Simulation summary

Compound, Space group, Case, Method, Remark, Result
ordered Mg₀.₇₅Cd₀.₂₅O, #44, lattice fixed to that of Mg₃ZnO₄, DFT-HSE06, -, calculated min. direct gap 3.969 eV
ZrGeO₄, #65, -3% isotropic strain within the (001) plane, DD-PBE0, -, calculated bandgap 3.72 eV
GaAu₆Nb, #123, -, MACE-MPA-0 (machine-learned potential), -, enthalpy of formation 0.02 eV atom⁻¹
Zr₃Ag, #139, lattice fixed to that of MgZr₃, DFT-PBEsol, -, resistivity–mean free path product in the basal plane 12.53 10⁻¹⁶ Ω m²; ρλ along the c-axis 12.76 10⁻¹⁶ Ω m²
VNbN, #157, -, MACE-MPA-0 (machine-learned potential), -, V/N 12.2 A^3/atom
Cs₂RbAs, #225, -, vdW-DF3-opt1, -, enthalpy of formation -0.33 eV atom⁻¹
Hf3ZrMo2N6, P-6m2, -, DFT-HSE06, -, calculated bandgap 0.00 eV
HgNa₂SiS₂Se₂, #5, -, DFT-r2SCAN, -, low-frequency dielectric constant 12.9
Sb₂O₃, #14, -2.4% isotropic strain within the (010) plane, PET-OMat-S+D3(BJ) (machine-learned potential), -, minimum optical phonon frequency ω_min at the Γ point (imaginary modes negative) 23.40 cm⁻¹
Al₂GaSb₃, #21, -, DFT-r2SCAN, without LO-TO splitting, maximum zone-center phonon frequency (no LO-TO splitting) 335 cm⁻¹
Co₂MoNb₂Ta, #42, -, rVV10, -, calculated bandgap 0.00 eV
ordered Al₁.₅Ga₀.₅O₃, #7, uniaxially strained by -1% along [010], DFT-r2SCAN, without LO-TO splitting, maximum zone-center phonon frequency (no LO-TO splitting) 809 cm⁻¹
BiLu₃Sb₂O₆, #12, -, SevenNet-0 (machine-learned potential), -, maximum zone-centre vibrational frequency of the computational cell 514.4 cm⁻¹; enthalpy of mixing ΔH_mix from the R3̄m end members LuBiO₂ and LuSbO₂ -2.748 meV per atom
Ti2CoGe, F-43m, -, WC, -, total magnetic moment per atom 0.71 μ_B/atom
Mo₂VTa₂, #166, -, PET-MAD-S 1.6 (machine-learned potential), without LO-TO splitting, maximum zone-center phonon frequency (no LO-TO splitting) 215 cm⁻¹
Cd₄SSeTe₂, #160, -, optB88-vdW, doubtful: it includes the strain energy of another functional's geometry, enthalpy of formation -0.50 eV atom⁻¹
Al₂In₃AsSb₄, #160, -, SevenNet-l3i5 (machine-learned potential), without LO-TO splitting, maximum zone-center phonon frequency (no LO-TO splitting) 318 cm⁻¹
PdAg₂F₃Br, #38, -, OFR2, doubtful, harmonic average of the effective mass of holes over crystal directions 1.739 m0
Mo₂TaZr, #225, -, DFT-PBEsol, -, V/N 17.1 A^3/atom
Al₂AgCuMg₂, #12, -, DFT-PBEsol, -, calculated bandgap 0.00 eV
CuAu-ordered In₀.₅Ga₀.₅P, -, -, PET-OMAD-S (machine-learned potential), -, enthalpy of mixing ΔH_mix from the F4̄3m end members InP and GaP 21.87 meV per atom
KRbH₂Cl₄, #97, -, DFT-r2SCAN, -, calculated bandgap 6.19 eV
In3GaN2As2, Cm, -, DFT-PBEsol, -, minimum optical phonon frequency ω_min at the Γ point (imaginary modes negative) 42.89 cm⁻¹
Ca2PBr, R-3m, -, PET-OMAD-S (machine-learned potential), -, c44 19.54 GPa; isotropic Poisson ratio (VRH) 0.238; polycrystalline P-wave velocity 4.707 km/s; transverse wave speed cT in a polycrystalline solid 2.760 km/s; Debye temperature from elastic constants 307.0 K